Computed values

At the SevenNet-0 (machine-learned potential) level, a S substitutional on O in cubic Li3SrNb4O12 (space group #204) (substitution level 1/24) shows a substitution energy of 3.46 eV.

According to r²SCAN, a S substitutional on O in rhombohedral La4O (space group #166) (substitution level 1/7) has a substitution energy of 1.57 eV.

According to r²SCAN, an Ag substitutional on Au in tetragonal ZrAu (space group #123) (substitution level 1/16) has a substitution energy of 0.96 eV.

According to r2SCAN+rVV10, Al substituting for Si in Y3Co7Si2 (space group C2/m) (1 in 6) (remark: doubtful: it includes the strain energy of another functional's geometry) has a substitution energy of 0.57 eV.

At the HSE06 level, a Pb substitutional on Sb (site 2 of 2) in orthorhombic Ba3Sb2O (space group #55) (substitution level 1/16) (remark: doubtful) shows a substitution energy of 1.52 eV.

According to PET-MAD-S 1.6 (machine-learned potential), Sb substituting for Mg in MgCu2O3 (space group Pmmn) (1 in 8) has a substitution energy of 4.15 eV.

At the r²SCAN level, an Al substitutional on In in tetragonal AgInS2 (substitution level 1/8) shows a substitution energy of -1.29 eV.

According to r2SCAN-L, an I substitutional on Te in orthorhombic AgAlSTe (space group #24) (substitution level 1/8) (remark: doubtful: it includes the strain energy of another functional's geometry) has a substitution energy of 1.23 eV.

According to LDA, a Sn substitutional on Pb (site 1 of 4) in triclinic Pb7Se2Te5 (space group #2) (substitution level 1/14) (remark: doubtful: it includes the strain energy of another functional's geometry) has a substitution energy of 0.22 eV.

At the r²SCAN level, a F substitutional on O (site 1 of 3) in monoclinic YIrO5 (space group #15) (substitution level 1/20) shows a substitution energy of -1.80 eV.

At the PET-OMat-S (machine-learned potential) level, a Ge substitutional on Ti (site 2 of 2) in D024 TiPt3 (substitution level 1/12) shows a substitution energy of 2.26 eV.

According to PET-OMat-S (machine-learned potential), a Sn substitutional on P in tetragonal Cd2GeSiP4 (space group #82) (substitution level 1/20) has a substitution energy of 1.49 eV.

At the r²SCAN level, a Mn substitutional on Sc in ScAlO3 perovskite (substitution level 1/8) shows a substitution energy of 5.26 eV.

At the r²SCAN level, a Br substitutional on Se in tetragonal CuIn2AsSe2 (space group #119) (substitution level 1/10) shows a substitution energy of 0.72 eV.

According to PET-OMAD-S (machine-learned potential), an I substitutional on Te in tetragonal Cs2NaLiTe2 (space group #115) (substitution level 1/8) has a substitution energy of -0.49 eV.

At the r2SCAN+SOC level, a Zn substitutional on Mg in orthorhombic MgCuSnS4 (space group #74) (substitution level 1/4) (remark: doubtful: it includes the strain energy of another functional's geometry) shows a substitution energy of 1.67 eV.

According to optB88-vdW, a Ga substitutional on In in tetragonal Nb3In (space group #123) (substitution level 1/8) (remark: doubtful: it includes the strain energy of another functional's geometry) has a substitution energy of -0.43 eV.

According to optB88-vdW, a Cd substitutional on Hg (site 2 of 2) in trigonal Hg2Zn4S3Se3 (space group #156) (substitution level 1/8) (remark: doubtful: it includes the strain energy of another functional's geometry) has a substitution energy of -0.75 eV.

According to LDA, a Zn substitutional on In (10-fold site) in monoclinic Ag4In5 (space group #12) (substitution level 1/15) (remark: doubtful: it includes the strain energy of another functional's geometry) has a substitution energy of 0.08 eV.

At the r²SCAN level, a Sc substitutional on Lu in zircon-type LuVO4 (space group #141) (substitution level 1/8) shows a substitution energy of 0.74 eV.

According to HSE06, an Ag substitutional on Ir in tetragonal Mg4IrZn (space group #87) (substitution level 1/10) (remark: doubtful) has a substitution energy of 1.28 eV.

According to PET-OMat-S+D3(BJ) (machine-learned potential), a Ga substitutional on Zn in tetragonal ZnCN2 (space group #122) (substitution level 1/12) has a substitution energy of -0.02 eV.

At the rVV10 level, a Na substitutional on Bi in α-Bi2Te3 (substitution level 1/14) shows a substitution energy of -0.01 eV.

According to rev-vdW-DF2, an Ag substitutional on Ru in trigonal RuNiCu (space group #156) (substitution level 1/9) (remark: doubtful: it includes the strain energy of another functional's geometry) has a substitution energy of 0.66 eV.

According to r²SCAN, Ga substituting for Zn (site 1 of 2) in Cd2Zn3Se5 (space group I-4m2) (1 in 9) has a substitution energy of 1.51 eV.

According to PBEsol, an Au substitutional on Hg in hexagonal YHg3 (space group #194) (substitution level 1/18) has a substitution energy of -0.24 eV.

At the N12 level, an Al substitutional on Zn in monoclinic CaZnF5 (space group #15) (substitution level 1/4) (remark: doubtful: it includes the strain energy of another functional's geometry) shows a substitution energy of -8.05 eV.

At the optB88-vdW level, a Mg substitutional on Ti in n = 2 Ruddlesden–Popper Sr3Ti2O7 (substitution level 1/8) (remark: doubtful: it includes the strain energy of another functional's geometry) shows a substitution energy of 6.14 eV.

At the vdW-DF level, a Si substitutional on Ga in trigonal Cu2GaAlO4 (space group #164) (substitution level 1/4) shows a substitution energy of -0.29 eV.

According to r²SCAN, a Mo substitutional on vanadium in orthorhombic VSe (space group #63) (substitution level 1/16) has a substitution energy of 2.48 eV.

At the LDA level, a P substitutional on S (site 3 of 4) in tetragonal Pb7SnS8 (space group #123) (substitution level 1/16) (remark: doubtful: it includes the strain energy of another functional's geometry) shows a substitution energy of 1.93 eV.

According to r2SCAN+rVV10, a Pd substitutional on Rh in cubic LiScRhSb (space group #216) (substitution level 1/8) (remark: doubtful) has a substitution energy of 1.16 eV.